First-principles data

* InGaZnO4 in the amorphous state, Zn atom (bonded to 3 O; to 5 O without the defect; 1.78 Å from the defect) at an O vacancy (charge 0; the missing O was bonded to 1 Ga and 2 Zn; nearest metals Zn at 1.6 Å, Ga at 1.7 Å, Zn at 1.8 Å, Zn at 2.7 Å and Zn at 3.3 Å): r2SCAN (remark: such values missed their lab check; a learned potential made the glass) quadrupole coupling C_Q of ⁶⁷Zn -22.5 MHz, field-gradient asymmetry η 0.78